Simulation summary

r2SCAN+U gives CaMn₄O₁₃Sr₆ [P2₁] an occupation n_3d per Mn atom of 5.0, a centre of gravity of the occupied Mn 3d states with respect to the top of the valence band of -3.37 eV, an occupation n_2p per O atom of 5.2 and a centre of gravity of the occupied O 2p states with respect to the top of the valence band of -2.35 eV.
r2SCAN meta-GGA gives TlSe-type InKS₂ a rate of change of the band gap with pressure of 44.3 meV/GPa, a calculated V(dE_g/dV) of -1.17 eV, a calculated derivative of the smallest direct gap with respect to ln V of -1.22 eV and a bulk modulus of 26.3 GPa.
r2SCAN meta-GGA predicts that CuNi [P6̄m2] (remark: metallic, and in good metals electrons carry most of the heat) has an electronic thermal conductivity from the Wiedemann–Franz law at 300 K of 170 W m-1 K-1, a Pugh ratio (K/G) of 2.62, a longitudinal elastic wave velocity (v_l) of 5.58 km s⁻¹, a shear wave velocity of 2.81 km s⁻¹, a mean acoustic wave velocity of 3.15 km s⁻¹, a Debye characteristic temperature of 423 K and a minimum lattice thermal conductivity κ_min of 1.3 W m-1 K-1.
r2SCAN+rVV10 predicts that C₅H₁₀CuO₆ [P2₁] has a Pugh ratio (K/G) of 2.18, a longitudinal elastic wave velocity (v_l) of 4.47 km s⁻¹, a shear wave velocity of 2.39 km s⁻¹, a mean acoustic wave velocity of 2.67 km s⁻¹, a Debye characteristic temperature of 394 K and a minimum lattice thermal conductivity κ_min of 1.3 W m-1 K-1.
r2SCAN meta-GGA predicts that Fe₃Hf₂Ti [P4/mmm] has a heat of formation of -0.13 eV per atom.
r2SCAN shifted to the HSE06 gap gives Rb2Pt(OH)6 [R-3] a refractive index for 589 nm light polarised normal to the c axis of 1.75 and an index of refraction for c-polarized light (589 nm) of 1.79.
r2SCAN+rVV10 predicts that C₂₀H₁₈N₄NiO₆ [P1̄] has an occupation n_2p per N atom of 3.4, a centre of gravity of the occupied N 2p states with respect to the top of the valence band of -5.46 eV, an occupation n_1s per H atom of 0.6, a centre of gravity of the occupied H 1s states with respect to the top of the valence band of -6.52 eV, an occupation n_3d per Ni atom of 8.2 and a centre of gravity of the occupied Ni 3d states with respect to the top of the valence band of -1.33 eV.
r2SCAN meta-GGA gives ordered SrIn₀.₇₅Ga₀.₂₅ [Pmm2] a CIELAB lightness L* of 79, a CIE a* of 1, a b* (CIELAB color) of 1 and a C*_ab of 2.
r2SCAN+U gives La₃MgO₁₂Ti₄ [P1] a C24 of 1.7 GPa, a C25 of -3.7 GPa, a C26 of 11.0 GPa, a C34 of -5.2 GPa, a C35 of 15.5 GPa and a C36 of 13.7 GPa.
r2SCAN meta-GGA gives BiIn₁₅ [P6̄m2] an indium 5s density of states at the Fermi energy per eV per indium atom of 0.13, an indium 5p density of states at the Fermi energy per eV per indium atom of 0.33, a bismuth 6s density of states at the Fermi energy per eV per bismuth atom of 0.038 and a bismuth 6p density of states at the Fermi energy per eV per bismuth atom of 0.56.
HSE06 hybrid DFT predicts that B₂Na₂O₅Zn [C2/c] has a calculated minimum vertical gap between the valence and conduction bands of 5.35 eV and a calculated band gap including spin-orbit coupling of 5.34 eV.
r2SCAN meta-GGA gives Co₅NiPt₂ [Pbam] a magnetic moment at the Ni site of 0.88 μ_B and a magnetic moment at the Pt site of 0.33 μ_B.
r2SCAN meta-GGA gives YCo2Al5 [Immm] a mean Bader atomic volume of yttrium of 16.5 Å^3, a mean Bader atomic volume of cobalt of 30.4 Å^3 and a mean Bader atomic volume of aluminum of 10.3 Å^3.
r2SCAN meta-GGA predicts that Sr2Ni3Al9 [C2/c] has a nearest-neighbour Ni–Al distance of 2.55 Å and a nearest-neighbour Sr–Al distance of 3.03 Å.
r2SCAN meta-GGA gives Pd5Au7 [C2/m] an occupation n_4d per Pd atom of 9.4, a normalized first moment of the occupied Pd 4d projected density of states about E_F of -2.01 eV, an occupation n_5d per Au atom of 9.7 and a normalized first moment of the occupied Au 5d projected density of states about E_F of -4.03 eV.
r2SCAN meta-GGA gives Ca2Au3ZnGe4 [P-4m2] a Zn quadrupolar coupling magnitude of 7.83 MHz and a highest nuclear quadrupole resonance frequency of zinc of 2.35 MHz.